DFT results

ordered In0.5Al0.5P [Pm], substitutional cadmium impurity at the indium site (site 3 of 3), 1 in 6 by DFT-r2SCAN → substitution energy 1.3 eV
AgLa2P2O [C2/m], substitutional mercury impurity at the silver site, 1 in 6 by PET-OMAD-S (machine-learned potential) → substitution energy 0.6 eV
NiAl2O4 [I41/amd], C substituting for Ni, 1 in 4 by DFT-PBEsol → substitution energy 3.9 eV
ordered Mg0.25Cd0.75Te [Amm2], substitutional arsenic impurity at the tellurium site (next to 2 Cd and 2 Mg), 1 in 16 by MACE-MPA-0 (machine-learned potential) → substitution energy 0.9 eV